Computed values

Calculations on ordered CdIn1.5Ga0.5O4 (R-3m, No. 166) with PBEsol+D3(BJ) yield an electron effective mass of 0.15 m₀.
With GGA-PBEsol, we obtain for ordered InAl0.5Ga0.5Se3 (P1, No. 1) (in the In2AlGaS6 lattice) an electron effective mass of 0.12 m₀.